Q: What does LDA (VWN) give for the (110) face of MnCoPtAl in F-43m, no. 216 (6.3 Å thick) (remark: doubtful: it includes the strain energy of another functional's geometry)?
A: The E_surf is 2.33 J m-2.

Task: estimate the SevenNet-0+D3(BJ) (machine-learned potential) result for Sr4Zn3F14 in P-62m.
Answer: ΔHf -3.25 eV/atom

Q: What does r2SCAN+rVV10 give for the (001) face of NiCuTe in P4/nmm, no. 129 (11.5 Å thick)?
A: The D(E) averaged from about 0.2 eV below to about 0.2 eV above EF is 0.595 states/eV per atom.

Task: estimate the HSE result for the (110) face of MnFe2CoNi2 in P4mm, no. 99 (3.5 Å thick).
Answer: calculated energy gap 0.00 eV